According to r²SCAN+rVV10, a free-standing (111) film of 6 cation layers cut from polar orthorhombic (Pca21) ZrO2 (polar axis c, 1×2 cell, with 2 × (OH⁻ added on the positive face and H⁺ added on the negative face), doped with 2 Al for Zr and 1 O vacancy per 92 Å² cell, dopants in the middle layers) (remark: not checked against measurements) has a mean change on doping in the bond vectors of cation layer 1, counted from the polarization's positive face of 0.05 angstrom, a mean change on doping in the bond vectors of cation layer 2, counted from the polarization's positive face of 0.13 angstrom, a mean change on doping in the bond vectors of cation layer 3, counted from the polarization's positive face of 0.29 angstrom, a mean change on doping in the bond vectors of cation layer 4, counted from the polarization's positive face of 0.08 angstrom, a mean change on doping in the bond vectors of cation layer 5, counted from the polarization's positive face of 0.02 angstrom and a mean change on doping in the bond vectors of cation layer 6, counted from the polarization's positive face of 0.01 angstrom.
According to r²SCAN+rVV10, an M-phase (P21/c) HfO2 (-111) film with 6 layers of metal ions and vacuum on both sides (bare, 1 Ce replacing Hf per 44 Å² cell, dopants in the outermost cation layer of the film) (remark: not checked against measurements) has a mean change on doping in the bond vectors of cation layer 1, counted from the face near the dopants of 0.15 angstrom, a mean change on doping in the bond vectors of cation layer 2, counted from the face near the dopants of 0.03 angstrom, a mean change on doping in the bond vectors of cation layer 3, counted from the face near the dopants of 0.01 angstrom, a mean change on doping in the bond vectors of cation layer 4, counted from the face near the dopants of 0.01 angstrom, a mean change on doping in the bond vectors of cation layer 5, counted from the face near the dopants of 0.01 angstrom and a mean change on doping in the bond vectors of cation layer 6, counted from the face near the dopants of 0.00 angstrom.
At the r²SCAN+rVV10 level, an M-phase (P21/c) Hf0.5Zr0.5O2 (-111) film with 6 layers of metal ions and vacuum on both sides (plane-by-plane Hf–Zr alternation, no passivation, Sc_Hf ×2 and V_O ×1 per 44 Å², dopants in the second cation plane) (remark: not checked against measurements; includes a move of the O vacancy to the surface) shows a mean change on doping in the bond vectors of cation layer 1, counted from the face near the dopants of 0.82 angstrom, a mean change on doping in the bond vectors of cation layer 2, counted from the face near the dopants of 0.34 angstrom, a mean change on doping in the bond vectors of cation layer 3, counted from the face near the dopants of 0.16 angstrom, a mean change on doping in the bond vectors of cation layer 4, counted from the face near the dopants of 0.08 angstrom, a mean change on doping in the bond vectors of cation layer 5, counted from the face near the dopants of 0.04 angstrom and a mean change on doping in the bond vectors of cation layer 6, counted from the face near the dopants of 0.03 angstrom.
According to r²SCAN+rVV10, a free-standing Hf0.5Zr0.5O2 slab (parent phase: tetragonal P42/nmc, orientation: (101), cation layers: 6) (indexed on a 3.6 × 3.6 × 5.2 Å cell, Hf and Zr in alternate planes, with 2 H2O taken up on each face, doped with 1 Ti for Hf per 45 Å² cell, dopants in the second cation layer at the face with the higher vacuum level before doping) (remark: not checked against measurements; sensitive to the arrangement of H) has a mean bond-vector displacement upon doping in cation plane 1, counted from the undoped film's higher-vacuum-level face of 0.11 angstrom, a mean bond-vector displacement upon doping in cation plane 2, counted from the undoped film's higher-vacuum-level face of 0.15 angstrom, a mean bond-vector displacement upon doping in cation plane 3, counted from the undoped film's higher-vacuum-level face of 0.08 angstrom, a mean bond-vector displacement upon doping in cation plane 4, counted from the undoped film's higher-vacuum-level face of 0.03 angstrom, a mean bond-vector displacement upon doping in cation plane 5, counted from the undoped film's higher-vacuum-level face of 0.01 angstrom and a mean bond-vector displacement upon doping in cation plane 6, counted from the undoped film's higher-vacuum-level face of 0.01 angstrom.
According to r²SCAN+rVV10, an isolated slab with 6 metal-atom layers built from bulk ferroelectric Pca21 ZrO2 in the (001) orientation (polarization along c, 1×2 cell, OH⁻-capped positive face and H⁺-capped negative face with 2 of each per cell, 1 Ge replacing Zr per 53 Å² cell, dopants at the film center) (remark: not checked against measurements) has a mean change on doping in the bond vectors of cation layer 1, counted from the polarization's positive face of 0.04 angstrom, a mean change on doping in the bond vectors of cation layer 2, counted from the polarization's positive face of 0.06 angstrom, a mean change on doping in the bond vectors of cation layer 3, counted from the polarization's positive face of 0.21 angstrom, a mean change on doping in the bond vectors of cation layer 4, counted from the polarization's positive face of 0.27 angstrom, a mean change on doping in the bond vectors of cation layer 5, counted from the polarization's positive face of 0.12 angstrom and a mean change on doping in the bond vectors of cation layer 6, counted from the polarization's positive face of 0.08 angstrom.
At the r²SCAN+rVV10 level, an M-phase (P21/c) Hf0.5Zr0.5O2 (-111) film with 6 layers of metal ions and vacuum on both sides (Hf and Zr in alternate planes, with 2 H2O taken up on each face, doped with 2 N for O and 1 O vacancy per 44 Å² cell, dopants in the outermost cation layer at the face with the higher vacuum level before doping) (remark: not checked against measurements; sensitive to the arrangement of H) shows a mean bond-vector displacement upon doping in cation plane 1, counted from the undoped film's higher-vacuum-level face of 0.34 angstrom, a mean bond-vector displacement upon doping in cation plane 2, counted from the undoped film's higher-vacuum-level face of 0.06 angstrom, a mean bond-vector displacement upon doping in cation plane 3, counted from the undoped film's higher-vacuum-level face of 0.02 angstrom, a mean bond-vector displacement upon doping in cation plane 4, counted from the undoped film's higher-vacuum-level face of 0.01 angstrom, a mean bond-vector displacement upon doping in cation plane 5, counted from the undoped film's higher-vacuum-level face of 0.00 angstrom and a mean bond-vector displacement upon doping in cation plane 6, counted from the undoped film's higher-vacuum-level face of 0.00 angstrom.
According to r²SCAN+rVV10, a free-standing (001) film of 6 cation layers cut from monoclinic (P21/c) Hf0.5Zr0.5O2 (Hf and Zr in alternate planes, 2×1 cell, bare, doped with 1 Y for Hf and 1 interstitial H per 53 Å² cell, dopants in the outermost cation layer at the face with the lower vacuum level before doping) (remark: not checked against measurements) has a mean bond-vector displacement upon doping in cation plane 1, counted from the undoped film's higher-vacuum-level face of 0.01 angstrom, a mean bond-vector displacement upon doping in cation plane 2, counted from the undoped film's higher-vacuum-level face of 0.01 angstrom, a mean bond-vector displacement upon doping in cation plane 3, counted from the undoped film's higher-vacuum-level face of 0.02 angstrom, a mean bond-vector displacement upon doping in cation plane 4, counted from the undoped film's higher-vacuum-level face of 0.06 angstrom, a mean bond-vector displacement upon doping in cation plane 5, counted from the undoped film's higher-vacuum-level face of 0.18 angstrom and a mean bond-vector displacement upon doping in cation plane 6, counted from the undoped film's higher-vacuum-level face of 0.58 angstrom.
According to r²SCAN+rVV10, an isolated slab with 6 metal-atom layers built from bulk ferroelectric Pca21 Hf0.5Zr0.5O2 in the (001) orientation (polar axis c, Hf and Zr in alternate planes, 1×2 cell, with 2 × (OH⁻ added on the positive face and H⁺ added on the negative face), doped with 1 Ge for Hf per 53 Å² cell, dopants in the outermost cation layer at the polarization's negative face) (remark: not checked against measurements; includes a lasting rearrangement of the host) has a mean change on doping in the bond vectors of cation layer 1, counted from the polarization's positive face of 0.01 angstrom, a mean change on doping in the bond vectors of cation layer 2, counted from the polarization's positive face of 0.01 angstrom, a mean change on doping in the bond vectors of cation layer 3, counted from the polarization's positive face of 0.02 angstrom, a mean change on doping in the bond vectors of cation layer 4, counted from the polarization's positive face of 0.06 angstrom, a mean change on doping in the bond vectors of cation layer 5, counted from the polarization's positive face of 0.30 angstrom and a mean change on doping in the bond vectors of cation layer 6, counted from the polarization's positive face of 0.64 angstrom.
At the r²SCAN+rVV10 level, an unsupported 7-cation-layer slab model of the (0001) surface of α-Al2O3 (corundum, R-3c) (indexed on a 4.8 × 4.8 × 13.0 Å cell, 2×2 cell, bare, 2 Ca for Al and 1 O vacancy per 78 Å² cell, dopants in the second cation layer) (remark: not checked against measurements) shows a mean change on doping in the bond vectors of cation layer 1, counted from the face near the dopants of 0.73 angstrom, a mean change on doping in the bond vectors of cation layer 2, counted from the face near the dopants of 0.55 angstrom, a mean change on doping in the bond vectors of cation layer 3, counted from the face near the dopants of 0.20 angstrom, a mean change on doping in the bond vectors of cation layer 4, counted from the face near the dopants of 0.04 angstrom, a mean change on doping in the bond vectors of cation layer 5, counted from the face near the dopants of 0.01 angstrom and a mean change on doping in the bond vectors of cation layer 6, counted from the face near the dopants of 0.00 angstrom.
According to r²SCAN+rVV10, a free-standing (100) film of 6 cation layers cut from β (C2/m) Ga2O3 (indexed on a 12.2 × 3.0 × 5.8 Å cell, 2×1 cell, bare, doped with 1 Si for Ga and 1 N for O per 35 Å² cell, dopants in the second cation layer) (remark: not checked against measurements) has a mean change on doping in the bond vectors of cation layer 1, counted from the face near the dopants of 0.05 angstrom, a mean change on doping in the bond vectors of cation layer 2, counted from the face near the dopants of 0.13 angstrom, a mean change on doping in the bond vectors of cation layer 3, counted from the face near the dopants of 0.05 angstrom, a mean change on doping in the bond vectors of cation layer 4, counted from the face near the dopants of 0.02 angstrom, a mean change on doping in the bond vectors of cation layer 5, counted from the face near the dopants of 0.01 angstrom and a mean change on doping in the bond vectors of cation layer 6, counted from the face near the dopants of 0.00 angstrom.
At the r²SCAN+rVV10 level, a free-standing (001) film of 6 cation layers cut from polar orthorhombic (Pca21) HfO2 (polar axis c, 1×2 cell, with 2 × (OH⁻ added on the positive face and H⁺ added on the negative face), doped with 1 Si for Hf per 52 Å² cell, dopants in the middle layers) (remark: not checked against measurements) shows a mean change on doping in the bond vectors of cation layer 1, counted from the polarization's positive face of 0.05 angstrom, a mean change on doping in the bond vectors of cation layer 2, counted from the polarization's positive face of 0.07 angstrom, a mean change on doping in the bond vectors of cation layer 3, counted from the polarization's positive face of 0.24 angstrom, a mean change on doping in the bond vectors of cation layer 4, counted from the polarization's positive face of 0.33 angstrom, a mean change on doping in the bond vectors of cation layer 5, counted from the polarization's positive face of 0.14 angstrom and a mean change on doping in the bond vectors of cation layer 6, counted from the polarization's positive face of 0.08 angstrom.
At the r²SCAN+rVV10 level, an unsupported 8-cation-layer slab model of the (10-10) surface of α-Al2O3 (corundum, R-3c) (Y-doped, 1 Y for Al per 123 Å² cell, dopants in the second cation plane, bare, 2 × 1 lateral supercell, indexing cell 4.8 × 4.8 × 13.0 Å) (remark: not checked against measurements) shows a mean change on doping in the bond vectors of cation layer 1, counted from the face near the dopants of 0.31 angstrom, a mean change on doping in the bond vectors of cation layer 2, counted from the face near the dopants of 0.31 angstrom, a mean change on doping in the bond vectors of cation layer 3, counted from the face near the dopants of 0.11 angstrom, a mean change on doping in the bond vectors of cation layer 4, counted from the face near the dopants of 0.05 angstrom, a mean change on doping in the bond vectors of cation layer 5, counted from the face near the dopants of 0.03 angstrom and a mean change on doping in the bond vectors of cation layer 6, counted from the face near the dopants of 0.01 angstrom.
According to r²SCAN+rVV10, a free-standing (-111) film of 6 cation layers cut from monoclinic (P21/c) ZrO2 (bare, doped with 1 La for Zr and 1 F for O per 44 Å² cell, dopants in the outermost cation layer) (remark: not checked against measurements) has a mean change on doping in the bond vectors of cation layer 1, counted from the face near the dopants of 0.29 angstrom, a mean change on doping in the bond vectors of cation layer 2, counted from the face near the dopants of 0.07 angstrom, a mean change on doping in the bond vectors of cation layer 3, counted from the face near the dopants of 0.02 angstrom, a mean change on doping in the bond vectors of cation layer 4, counted from the face near the dopants of 0.01 angstrom, a mean change on doping in the bond vectors of cation layer 5, counted from the face near the dopants of 0.00 angstrom and a mean change on doping in the bond vectors of cation layer 6, counted from the face near the dopants of 0.00 angstrom.
According to r²SCAN+rVV10, an M-phase (P21/c) Hf0.5Zr0.5O2 (001) film with 6 layers of metal ions and vacuum on both sides (Hf and Zr in alternate planes, 2×1 cell, bare, doped with 1 La for Hf and 1 interstitial H per 53 Å² cell, dopants in the outermost cation layer at the face with the lower vacuum level before doping) (remark: not checked against measurements) has a mean bond-vector displacement upon doping in cation plane 1, counted from the undoped film's higher-vacuum-level face of 0.02 angstrom, a mean bond-vector displacement upon doping in cation plane 2, counted from the undoped film's higher-vacuum-level face of 0.02 angstrom, a mean bond-vector displacement upon doping in cation plane 3, counted from the undoped film's higher-vacuum-level face of 0.04 angstrom, a mean bond-vector displacement upon doping in cation plane 4, counted from the undoped film's higher-vacuum-level face of 0.08 angstrom, a mean bond-vector displacement upon doping in cation plane 5, counted from the undoped film's higher-vacuum-level face of 0.20 angstrom and a mean bond-vector displacement upon doping in cation plane 6, counted from the undoped film's higher-vacuum-level face of 0.63 angstrom.
At the r²SCAN+rVV10 level, a free-standing ZrO2 slab (parent phase: tetragonal P42/nmc, orientation: (101), cation layers: 6) (indexed using lattice parameters 3.6, 3.6 and 5.2 Å, nothing adsorbed, 2 Ga-for-Zr substitution(s) with 1 O vacancy per 45 Å² cell, dopants at the film center) (remark: not checked against measurements; the doped film is only metastable) shows a mean doping-induced bond-vector change in cation layer 1 from the surface, averaged over both faces of 0.14 angstrom, a mean doping-induced bond-vector change in cation layer 2 from the surface, averaged over both faces of 0.15 angstrom and a mean doping-induced bond-vector change in cation layer 3 from the surface, averaged over both faces of 0.41 angstrom.
At the r²SCAN+rVV10 level, a free-standing (101) film of 6 cation layers cut from anatase (I41/amd) TiO2 (2×1 cell, bare, doped with 2 Lu for Ti and 1 O vacancy per 39 Å² cell, dopants in the outermost cation layer) (remark: not checked against measurements) shows a mean change on doping in the bond vectors of cation layer 1, counted from the face near the dopants of 0.82 angstrom, a mean change on doping in the bond vectors of cation layer 2, counted from the face near the dopants of 0.16 angstrom, a mean change on doping in the bond vectors of cation layer 3, counted from the face near the dopants of 0.06 angstrom, a mean change on doping in the bond vectors of cation layer 4, counted from the face near the dopants of 0.03 angstrom, a mean change on doping in the bond vectors of cation layer 5, counted from the face near the dopants of 0.01 angstrom and a mean change on doping in the bond vectors of cation layer 6, counted from the face near the dopants of 0.01 angstrom.
According to r²SCAN+rVV10, an isolated slab with 6 metal-atom layers built from bulk ferroelectric Pca21 HfO2 in the (100) orientation (polar axis along c, 1×2 supercell, clean surfaces, 1 Ca substituting for Hf in the second cation layer, 1 O vacancy, both per 51 Å² supercell) (remark: not checked against measurements; includes a move of the O vacancy to the surface) has a mean change on doping in the bond vectors of cation layer 1, counted from the face near the dopants of 0.58 angstrom, a mean change on doping in the bond vectors of cation layer 2, counted from the face near the dopants of 0.42 angstrom, a mean change on doping in the bond vectors of cation layer 3, counted from the face near the dopants of 0.18 angstrom, a mean change on doping in the bond vectors of cation layer 4, counted from the face near the dopants of 0.03 angstrom, a mean change on doping in the bond vectors of cation layer 5, counted from the face near the dopants of 0.02 angstrom and a mean change on doping in the bond vectors of cation layer 6, counted from the face near the dopants of 0.01 angstrom.
According to r²SCAN+rVV10, an M-phase (P21/c) HfO2 (001) film with 6 layers of metal ions and vacuum on both sides (p(2×1), clean surfaces, 2 substitutional Lu at Hf sites with 1 O vacancy per 53 Å² cell, dopants in the surface cation layer) (remark: not checked against measurements) has a mean change on doping in the bond vectors of cation layer 1, counted from the face near the dopants of 0.67 angstrom, a mean change on doping in the bond vectors of cation layer 2, counted from the face near the dopants of 0.17 angstrom, a mean change on doping in the bond vectors of cation layer 3, counted from the face near the dopants of 0.07 angstrom, a mean change on doping in the bond vectors of cation layer 4, counted from the face near the dopants of 0.04 angstrom, a mean change on doping in the bond vectors of cation layer 5, counted from the face near the dopants of 0.02 angstrom and a mean change on doping in the bond vectors of cation layer 6, counted from the face near the dopants of 0.01 angstrom.